According to r²SCAN+D4, ZnLiRbS2 (C2/c) (ε_biax = +4.5% in the (100) plane) has a calculated direct band gap of 2.990 eV.
According to r²SCAN0, ordered Mg0.4Cd0.6S0.2Se0.8 (R3m) (ε_biax = -0.75% in the (0001) plane) has a calculated direct band gap of 2.961 eV.
At the HISS level, MgCs2I2Cl2 (I4/mmm) (uniaxially strained by -0.75% along [100]) shows a calculated direct band gap of 5.050 eV, a strain energy Es of 0.128 meV/atom and a tension-positive uniaxial stress of -0.148 GPa.
According to DFT-HSE06, VCu3S3Se (R3m) (uniaxially strained by +1.5% along [11-20]) has a calculated direct band gap of 2.301 eV, a strain energy Es of 0.731 meV/atom and a tension-positive uniaxial stress of 0.759 GPa.
At the HSE06+D3 level, YFI2 (P63/mmc) (ε_biax = +1.5% in the (11-20) plane) shows a calculated direct band gap of 3.587 eV, a strain energy Es of 1.305 meV/atom and an average in-plane stress (σxx + σyy)/2 (tensile > 0) of 0.552 GPa.
According to DFT-PBEsol, ordered In0.75Al0.25P0.75Sb0.25 (R3m) has a calculated direct band gap of 0.357 eV.
At the LAK level, Al2CO (I-42d) shows a calculated direct band gap of 3.068 eV.
At the DFT-r2SCAN level, TlSrCsI6 (P312) (in the CsSrInI6 lattice) shows a calculated direct band gap of 1.298 eV.